First-principles data

[r2SCAN] NiAs-type CoS: Curie–Weiss θ = 130 K; vs expt.: Curie-Weiss temperature = -632 K
[r²SCAN and r²SCAN+rVV10] NaSnN (P63mc) (remark: signs depend on the cell's orientation): linear electro-optic coefficient r33 = 0.01 pm/V
[r2SCAN] TbPtGe (Pnma): Vzz(Pt) = 15.0 ×10²¹ V/m², ηQ(Pt) = 0.31
[HSE06] AgGeSiP3 (Cm), interstitial hydrogen atom (remark: further charges may be stable): trap level Et − Ev (+/-) = 0.22 eV, trap depth Ec − Et (+/-) = 0.09 eV
[r²SCAN + SOC] Mn2SnS4 (Cmmm): orbital moment μL of Mn for b-axis magnetisation = 0.006 μ_B, orbital magnetic moment of manganese with spins along c = 0.005 μ_B
[r2SCAN] TiTa2Au (P4mm): Vzz(Au) = -22.0 ×10²¹ V/m², ηQ(Au) = 0.00
[r²SCAN with HSE06 band edges] diamond cubic Si (Fd-3m), Y on Si's site: trap level Et − Ev (+/0) = 0.42 eV, trap depth Ec − Et (+/0) = 0.73 eV, trap level Et − Ev (0/-) = 0.63 eV, trap depth Ec − Et (0/-) = 0.52 eV
[r²SCAN+U] U2(C2O4)F6·2H2O (C2/c), evaluated at temperature T = 300 K: median τph (heat carriers, highest-κ direction) = 10 ps
[r²SCAN+rVV10 with HSE06 band edges] Ru(0001) on LiTaO3(11−20): n-type barrier height = 1.66 eV
[HSE06] NiMn2O6 (P-31m): theoretical band gap = 0.19 eV
[r2SCAN] Sc6IrSb2 (P-62m): Curie temperature TC = 153 K, magnetic transition temperature from mean-field theory (MFT) = 251 K, Curie–Weiss θ = 251 K
[r2SCAN] NaPO3 (P-1), at 300 K: lattice thermal conductivity along the a axis = 3.3 W m-1 K-1, b-axis lattice thermal conductivity = 1.4 W m-1 K-1, lattice thermal conductivity along the c axis = 1.3 W m-1 K-1
[r2SCAN] BaIrO3 (C2/c): total spin moment (SOC included) = 0.51 μB per formula unit
[r²SCAN with HSE06 band edges] BaZn2(AsO4)2 (P21/c), Ba on Zn's site, site 4e at 0.43 0.08 0.72, in the growth that favours it most (remark: further charges may be stable): formation energy for EF in the middle of the band gap = 1.65 eV
[r2SCAN] La4YN4 (C2/m): total magnetic moment per atom = 0.00 μB/atom
[r2SCAN] Ba2NiPt6Si (R-3m): Vzz(Pt) = -24.3 ×10²¹ V/m², ηQ(Pt) = 0.94